Be₃HgTe₂S₂ [Cmm2, no. 35] by LDA (remark: doubtful: it includes the strain energy of another functional's geometry) => Be₃HgTe₄–Be₃HgS₄ mixing energy (P4̄3m endmembers as reference) 69.20 meV/atom